Computed values

At the r2SCAN meta-GGA level, an O atom (bonded to 1 Ga and 3 Zn; 3.15 Å from the defect) at an O vacancy (charge 0; the missing O was bonded to 3 In and 1 Zn; nearest metals In at 1.7 Å, Zn at 1.7 Å, In at 2.3 Å, In at 2.6 Å and Ga at 3.6 Å) in a-InGaZnO4 (remark: not checked against measurements; a learned potential made the glass; with the core hole its sign may differ) shows an initial-state chemical shift of the O 1s binding energy from its mean in the defect-free film of 0.81 eV and an initial-state O 1s core-level binding energy shift relative to the same atom in the defect-free structure of -0.19 eV.